| compound | system | method | remark | nearest-neighbour N_ads–Mo_surf distance [Å] | longest intra-adsorbate C-C bond length [Å] | d_C–N of the adsorbed species [Å] |
|---|---|---|---|---|---|---|
| (CH3)3CNH2 on Mo(110) with 1.8 preadsorbed CH2CHCHCH2 per nm² | 1.12 nm² cell | rev-vdW-DF2 | the layer has a lower arrangement that the search missed | 2.33 | 1.54 | 1.50 |